DFT results

Task: estimate the DFT-r2SCAN result for V₂FeGa (space group Ama2).
Answer: volume 13 Å³ per atom

Q: What does DFT-r2SCAN give for Sr₂RhAg₃Sn₄ (space group P4̄m2)?
A: The mean Bader basin volume (Sr) is 20.5 Å³, the mean Bader basin volume (Rh) is 24.7 Å³, the mean Bader basin volume (Ag) is 24.4 Å³ and the mean Bader basin volume (Sn) is 27.1 Å³.